DFT results

formula  system  theory  remark  d(Mg–O) between the attacked and leaving atoms [angstrom]  distance between the attacked Mg and the O of the molecule [angstrom]  d(O_molecule–H_transferred) [angstrom]  distance between the leaving O and the transferred H [angstrom]
MgSiO3 in the amorphous state  reaction Mg-O + H2O → Mg-OH + H-O of one molecule with one Mg-O bond, at one 1.99 Å bond picked as typical, with the attacked Mg bonded to 5 O, and the leaving O to 1 Si and 2 Mg at angles of 121° and 145° to the bond, at the transition state  r2SCAN+rVV10  a learned potential made the glass; other bonds change too; the attacked bond doesn't fully break; the product is barely a minimum  2.46  2.05  1.74  1.00